Crystal, Space group, System, Theory, Remark, Result
Ga4AlN2P3, "Cm, no. 8", -, GGA-PBEsol, -, density of states within about 0.4 eV of the Fermi energy 0.067 states/eV per atom
TaTcIrAl, "F-43m, no. 216", -, PET-OMat-S (machine-learned potential), -, Hill-averaged shear modulus G_H 124.2 GPa; modulus of elasticity (Hill average) 318.3 GPa; C11 407.3 GPa; C12 160.3 GPa; C44 124.7 GPa; Poisson's ratio (Hill) 0.281
(100)-oriented Hg3SSe2 surface, "Cmc21, no. 36", 19.2 Å film, LAK, -, ionization potential 5.59 eV
MoBr4, C2/m, -, vdW-DF, -, calculated energy gap 0.00 eV
(11-20)-oriented HfPdNiAl surface, "P-6m2, no. 187", 6.2 Å film, r²SCAN, -, work function φ 4.45 eV
Cd6Sn2S4Te3Se, Fmm2, -, GGA-PBEsol, doubtful: the cell and its end members may not have kept one structure, "energy of mixing ΔE_mix (reference states: Cd3SnS2Se2 and Cd3SnS2Te2, both in space group Pmm2) 3.684 meV per atom"
W2MoAl3N6, "P3m1, no. 156", -, r2SCAN+rVV10, doubtful: the cell's symmetry or starting geometry may have kept it from a lower structure, density of states within about 0.4 eV of the Fermi energy 0.279 states/eV per atom; spin polarization ratio near the Fermi energy -26.61 %; maximum local spin moment 0.325 Bohr magnetons
CsVSe2, C2/c, "(001) surface, 5.3 Å film", r2SCAN+rVV10, -, conduction band minimum below the vacuum level 3.59 eV
(11-20)-oriented CdGaSbSe surface, "R3m, no. 160", 19.4 Å film, r²SCAN, -, calculated energy gap 1.05 eV
PdGaAl, "I4mm, no. 107", "Zn(Ga) defect, 1 in 9", GGA-PBEsol, -, density of states within about 0.4 eV of the Fermi energy 0.238 states/eV per atom
Ca2MgZnBi4, C2, "Ga substituting for Zn, 1 in 4", PET-MAD-S 1.6 (machine-learned potential), -, ΔE_sub 0.36 eV
LaMn2GeSi, I4mm, -, r²SCAN, doubtful, B_0 70 GPa